First-principles data

With PBE+D3, we obtain for a free-standing 2D crystal of gallium telluride an electron affinity of 3.82 eV. With revPBE, we obtain for HfZrW2N4 [P-6m2] (1 + 1 superlattice) (remark: doubtful: it includes the strain energy of another functional's geometry) a formation energy of -0.71 eV per atom.